DFT results

Crystal	Symmetry	System	Theory	Remark	Result
YMoSn	No. 129	-	DFT-LDA	-	N(E) within ~0.2 eV of EF 0.987 states/eV per atom
ε-TaN	No. 189	biaxially strained by -0.8% in the (0001) plane	DFT (PBEsol)	-	N(E) within ~0.2 eV of EF 0.096 states/eV per atom; strain energy 3.231 meV atom⁻¹; mean in-plane stress σ∥ (positive = tensile) -5.811 GPa
RbVI6	C2/m	-	TM	-	N(E) within ~0.2 eV of EF 0.664 states/eV per atom; spin polarization ratio near the Fermi energy 42.30 %; maximum spin magnetic moment on a single atom 1.208 μB
TaTiWMo	No. 216	-	TM	-	N(E) within ~0.2 eV of EF 1.213 states/eV per atom; mean Fermi speed 5.090 10⁵ m/s
ordered Hf0.5Ti0.5NiGe2	No. 99	pressurized to 10 GPa	r2SCAN-L	-	N(E) within ~0.2 eV of EF 0.655 states/eV per atom
WV2TaC4	No. 160	-	r2SCAN meta-GGA	-	N(E) within ~0.2 eV of EF 0.408 states/eV per atom
Ca2PdAu	No. 225	-	DFT (PBEsol)	-	N(E) within ~0.2 eV of EF 0.467 states/eV per atom; mean Fermi speed 6.876 10⁵ m/s; direction-averaged ωp 5.651 eV; mean ρ0 × λ over crystal directions 12.06 10⁻¹⁶ Ω m²
Zr2MoPt	No. 225	-	TM	-	N(E) within ~0.2 eV of EF 0.415 states/eV per atom; mean Fermi speed 4.375 10⁵ m/s
TiNbGeC	No. 186	-	SG4	-	N(E) within ~0.2 eV of EF 0.488 states/eV per atom
MgV3N	No. 221	-	r2SCAN+SOC	-	N(E) within ~0.2 eV of EF 1.390 states/eV per atom
InTi2C	R3m	on the lattice of MgTi2C	r2SCAN+SOC	-	N(E) within ~0.2 eV of EF 0.355 states/eV per atom; mean Fermi speed 4.021 10⁵ m/s
Cu2GaSi	No. 123	using the Ni2GaSi cell parameters	DFT (PBEsol)	-	N(E) within ~0.2 eV of EF 0.368 states/eV per atom; direction-averaged ωp 9.525 eV; Drude plasma frequency for light polarized in the basal plane 9.111 eV; c-axis Drude plasma frequency 10.30 eV; mean ρ0 × λ over crystal directions 5.744 10⁻¹⁶ Ω m²; bulk resistivity × MFP, basal plane 6.141 10⁻¹⁶ Ω m²
MgCu2In	P4/mmm	-	rev-vdW-DF2	-	N(E) within ~0.2 eV of EF 0.291 states/eV per atom; mean Fermi speed 10.28 10⁵ m/s
HfZr2S2Se2Te2	No. 8	biaxially strained by +2.4% in the (001) plane	rVV10	-	N(E) within ~0.2 eV of EF 0.132 states/eV per atom; strain energy 5.611 meV atom⁻¹; mean in-plane stress σ∥ (positive = tensile) 1.332 GPa
YCuSn	No. 186	-	DFT (PBEsol)	-	N(E) within ~0.2 eV of EF 0.162 states/eV per atom
TiAl3-type NbGa3	-	-	PBEsol+SOC	-	N(E) within ~0.2 eV of EF 0.159 states/eV per atom; mean Fermi speed 3.369 10⁵ m/s
HfZrCu	No. 107	-	HSE06 hybrid DFT	-	N(E) within ~0.2 eV of EF 0.418 states/eV per atom; mean Fermi speed 4.287 10⁵ m/s
Ba2Ag3Ga	No. 25	-	DFT-LDA	-	N(E) within ~0.2 eV of EF 0.642 states/eV per atom
CrNb	No. 221	using the TiNb cell parameters	MS2	-	N(E) within ~0.2 eV of EF 1.191 states/eV per atom; mean Fermi speed 3.910 10⁵ m/s; spin polarization ratio near the Fermi energy -74.17 %; maximum spin magnetic moment on a single atom 1.378 μB
ordered Zr0.5Ti0.5Se2	No. 10	biaxially strained by -3% in the (100) plane	vdW-DF2	-	N(E) within ~0.2 eV of EF 0.182 states/eV per atom; strain energy 19.05 meV atom⁻¹; mean in-plane stress σ∥ (positive = tensile) -3.825 GPa
WCu3	Pmm2	on the lattice of WAl3	DFT (PBEsol)	-	N(E) within ~0.2 eV of EF 0.800 states/eV per atom; mean Fermi speed 2.731 10⁵ m/s; direction-averaged ωp 3.849 eV; mean ρ0 × λ over crystal directions 12.80 10⁻¹⁶ Ω m²
fluorite-type PtSn2	No. 225	biaxially strained by -2.4% in the (110) plane	SCAN	-	N(E) within ~0.2 eV of EF 0.304 states/eV per atom; mean Fermi speed 8.653 10⁵ m/s
BaRh3Al2	No. 191	-	r2SCAN meta-GGA	-	N(E) within ~0.2 eV of EF 0.360 states/eV per atom; direction-averaged ωp 5.214 eV; Drude plasma frequency for light polarized in the basal plane 3.544 eV; c-axis Drude plasma frequency 7.511 eV; mean ρ0 × λ over crystal directions 13.67 10⁻¹⁶ Ω m²; bulk resistivity × MFP, basal plane 24.29 10⁻¹⁶ Ω m²
ordered In0.5Ga0.5Te	No. 123	pressurized to 1.5 GPa	DFT (PBEsol)	doubtful	N(E) within ~0.2 eV of EF 0.439 states/eV per atom; mean Fermi speed 8.034 10⁵ m/s